tetragonal TaAuCoCd (I4̄m2, no. 119) was studied in DFT (PBEsol), where its net magnetic moment equals 0.3 μB/atom.
trigonal Ni₄CuAu (P3̄m1, no. 164) (1/1 superlattice) was studied in r2SCAN meta-GGA, where its net magnetic moment equals 0.5 μB/atom.
Within r2SCAN meta-GGA, tetragonal Mg₂Cd₂CoCu₃ (P4/mmm, no. 123) (2/2 superlattice) (remark: doubtful: differences from other cells or methods may come from unequal k-meshes, smearings or other settings) is found to have a net magnetic moment of 0.2 μB/atom.
Within r2SCAN meta-GGA, tetragonal ordered NdCd₀.₅Hg₀.₅ (P4/mmm, no. 123) (1/1 superlattice) (remark: doubtful: the cells may be in different spin or electronic states, so their differences needn't come from the stated change) is found to have a net magnetic moment of 1.9 μB/atom.
Co6AlGa (P4/mmm) (1 + 1 superlattice) was studied in DFT-LDA, where its net magnetic moment equals 0.9 μB/atom.
trigonal manganese disulfide (MnS₂) (P3̄m1, no. 164) was studied in r2SCAN meta-GGA, where its net magnetic moment equals 1.0 μB/atom.
Within DFT (PBEsol), rhombohedral CsGdSe₂ (R3̄m, no. 166) is found to have a net magnetic moment of 1.8 μB/atom.
orthorhombic TiAu₅ (Cmmm, no. 65) was studied in MS0, where its net magnetic moment equals 0.2 μB/atom.